A two-dimensional structure of CdI2 was studied in revPBE+D3(BJ)+SOC, where its ionization energy equals 5.81 eV.
Within r2SCAN+D3(BJ), a two-dimensional structure of ordered In0.5Ga0.5Se (bilayer, one layer rotated by 180°, Se directly above Se) (remark: doubtful) is found to have an ionization energy of 5.74 eV.
Within vdW-DF2, a two-dimensional structure of HfSeTe (bilayer, parallel stacking, Te over Te) (remark: doubtful) is found to have an ionization energy of 5.35 eV.
A two-dimensional structure of ordered In0.5Ga0.5S (double layer, interlayer rotation 180°, S at the Ga top site) was studied in HSE06+D3(BJ) (remark: doubtful), where its ionization energy equals 6.18 eV.
A two-dimensional structure of MoTe2 (bilayer, parallel stacking, Te over Te) was studied in HSE06@PBE, where its ionization energy equals 4.93 eV.
Within HSE06+D3(BJ), a two-dimensional structure of SnS2 (bilayer, one layer rotated by 180°, S directly above S) is found to have an ionization energy of 7.33 eV.
A two-dimensional structure of PbI2 was studied in r2SCAN+D3(BJ), where its ionization energy equals 6.65 eV.
Within RPBE+D3, a two-dimensional structure of CdInAlS4 (remark: doubtful) is found to have an ionization energy of 5.12 eV.